L10 iron palladium; r2SCAN; calculated density: 9.84 g/cm³; E<sub>compound</sub> − E<sub>competing</sub> phases: 8 meV/atom; cohesive energy per atom: 4.50 eV atom⁻¹; DOS(E<sub>F</sub>): 0.61 per eV per atom
Al2V2O7 [C2/c]; r2SCAN+U; atomic volume: 11.4 A^3/atom
Ca<sub>2</sub>AsI [R-3m, no. 166]; r2SCAN+rVV10; r2SCAN phonon thermal conductivity in the a direction at 300 K from Boltzmann transport theory: 2.87 W m⁻¹ K⁻¹; phonon thermal conductivity along b at 300 K from r²SCAN Boltzmann transport calculations: 2.87 W m⁻¹ K⁻¹; r2SCAN BTE lattice thermal conductivity along c at 300 K: 1.60 W m⁻¹ K⁻¹; phonon MFP at 50% of cumulative κ<sub>L</sub> at 300 K from the Boltzmann transport equation with r2SCAN: 11.0 nm; isotopically pure average lattice thermal conductivity at 300 K (r2SCAN, BTE): 2.46 W m⁻¹ K⁻¹; four-phonon scattering rate of heat-carrying phonons normalized to their total rate at 300 K (Boltzmann equation, r2SCAN functional): 13.4 %
open-framework elemental silicon (Si24); HSE06; minimum vertical separation between the two lowest conduction bands near the CBM (HSE06, up to 5 eV): 0.00 eV